Calculated properties

Compound; Case; Method; Remark; C_Q (e²qQ/h) of ⁷¹Ga [MHz]
amorphous form of InGaZnO4; "Ga atom (bonded to 6 O; 3.72 Å from the defect) at an O vacancy (charge +2; the missing O was bonded to 2 In, 1 Ga and 1 Zn; nearest metals Ga at 2.2 Å, Zn at 2.4 Å, In at 2.4 Å, In at 3.0 Å and Zn at 3.4 Å)"; LAK on r2SCAN geometries; "such values missed their lab check; a learned potential made the glass"; 15.1